DFT results

We ran r2SCAN+rVV10 on ZnGeTe2 (R3m) and found that its density ρ is 5.685 g/cc, its ⟨dNN⟩ is 2.687 Å, its lattice parameter along the a axis is 4.220 Å, its lattice parameter c is 22.34 Å and its average distance from the Te site to its first coordination shell is 2.717 Å.

When Ag2Au2In (C2/m, monoclinic) is calculated with r2SCAN, the density ρ is 13.26 g/cc, the ⟨dNN⟩ is 2.900 Å, the lattice parameter along the a axis is 9.149 Å, the cell length b is 4.160 Å, the lattice parameter c is 6.500 Å and the interaxial angle β in the conventional cell is 132.8 °.

When Pb2GeSi9 (P3m1) is calculated with r2SCAN, the density ρ is 4.439 g/cc, the ⟨dNN⟩ is 2.417 Å, the lattice parameter along the a axis is 3.986 Å, the lattice parameter c is 20.11 Å and the mean distance d_avg of the 4 nearest atoms from the Pb site is 2.612 Å.

When ordered In0.6Ga0.4As (Imm2, orthorhombic) is calculated with r2SCAN, the density ρ is 5.467 g/cc, the ⟨dNN⟩ is 2.516 Å, the lattice parameter along the a axis is 4.187 Å, the cell length b is 20.94 Å, the lattice parameter c is 5.949 Å and the mean distance d_avg of the 4 nearest atoms from the As site is 2.570 Å.

When AgLa2Y (P4/mmm, tetragonal) is calculated with PBEsol, the density ρ is 6.847 g/cc, the ⟨dNN⟩ is 3.349 Å, the lattice parameter along the a axis is 5.616 Å, the lattice parameter c is 3.649 Å and the mean distance d_avg of the 14 nearest atoms from the Ag site is 3.569 Å.

When Cu2GaGeLa (I4mm, tetragonal) is calculated with r2SCAN, the density ρ is 7.442 g/cc, the ⟨dNN⟩ is 2.620 Å, the lattice parameter along the a axis is 4.245 Å, the lattice parameter c is 10.11 Å and the mean distance d_avg of the 4 nearest atoms from the Cu site is 2.461 Å.

When ordered Sr0.5Ca0.5W0.5Mo0.5O4 (I-4, tetragonal) is calculated with HSE06, the density ρ is 5.303 g/cc, the ⟨dNN⟩ is 1.896 Å, the lattice parameter along the a axis is 5.352 Å, the lattice parameter c is 11.71 Å and the mean distance d_avg of the 8 nearest atoms from the Ca site is 2.517 Å.

When CuLaYZn (P4mm, tetragonal) is calculated with r2SCAN, the density ρ is 6.328 g/cc, the ⟨dNN⟩ is 3.049 Å, the lattice parameter along the a axis is 3.577 Å, the lattice parameter c is 7.315 Å and the mean distance d_avg of the 13 nearest atoms from the Cu site is 3.254 Å.

We ran r2SCAN on AlAs3Ga2 (P-3m1, trigonal) and found that its density ρ is 5.779 g/cc, its ⟨dNN⟩ is 2.643 Å, its lattice parameter along the a axis is 3.756 Å, its lattice parameter c is 9.201 Å and its mean distance d_avg of the 6 nearest atoms from the Ga site is 2.669 Å.

When Ba2SrSb2 (P-3m1) is calculated with r2SCAN, the density ρ is 4.673 g/cc, the ⟨dNN⟩ is 3.475 Å, the lattice parameter along the a axis is 5.797 Å, the lattice parameter c is 7.397 Å and the mean distance d_avg of the 8 nearest atoms from the Sb site is 3.587 Å.

When AlTa (Cmcm, orthorhombic) is calculated with r2SCAN, the density ρ is 10.44 g/cc, the ⟨dNN⟩ is 2.664 Å, the lattice parameter along the a axis is 2.905 Å, the cell length b is 10.47 Å, the lattice parameter c is 4.346 Å and the mean distance d_avg of the 2 nearest atoms from the Al site is 2.609 Å.

When β1-AlCu3 (+2% uniaxial strain along [001]) is calculated with r2SCAN, the density ρ is 7.468 g/cc, the ⟨dNN⟩ is 2.505 Å, the shortest Cu–neighbor distance in the first coordination shell is 2.505 Å, the longest Cu–neighbour distance in the first coordination sphere is 2.505 Å and the mean transverse normal strain is -0.926 %.